| Crystal | Space group | Theory | Electronic permittivity | Lowest optical vibration at Γ [cm⁻¹] | Highest vibration at Γ, with the longitudinal shift [cm⁻¹] |
|---|---|---|---|---|---|
| Rb2TeO3 | C2/m | DFT-HSE06 | 2.53 | -46 | 797 |